DFT results

Calculations on NiCu in I41/amd with DFT (LDA) (remark: doubtful: it includes the strain energy of another functional's geometry) yield a formation energy of 0.04 eV per atom.
Calculations on CaMg₃H₄N₄ in #3 with DFT-HSE06 yield a calculated band gap of 3.51 eV.
Calculations on Nb₄Ta₄SiGe₃ in #38 with DFT-PBEsol yield a volume of 16.8 Å³ per atom.
With DFT-r2SCAN, we obtain for NiPbO₃ in #148 a density of 6.827 g/cm³, a mean distance to the nearest neighbour of 1.924 Å, a lattice constant a of 4.906 Å and a mean distance from the Pb site to its 6 nearest neighbours of 2.737 Å.
With HISS, we obtain for ZrAgZn₂ in #216 (remark: without LO-TO splitting) a highest zone-center phonon of 207 cm⁻¹.
Calculations on Ba₃Zr₂PbO₉ in #164 with vdW-DF-cx (remark: doubtful) yield a hole mass (harmonic mean over directions) of 1.227 m_e.
With BLYP, we obtain for CaAuAgGe₂ in #119 a formation energy of -0.35 eV per atom.
Calculations on Hf₄ZnC₂S in #187 with DFT-PBEsol yield an elastic constant C33 of 251.9 GPa, an elastic constant C44 of 64.66 GPa, a Poisson's ratio (Hill average) of 0.257, a longitudinal speed of sound in a polycrystal of 4.850 km/s, a transverse speed of sound in a polycrystal of 2.772 km/s and an elastic Debye temperature of 369.8 K.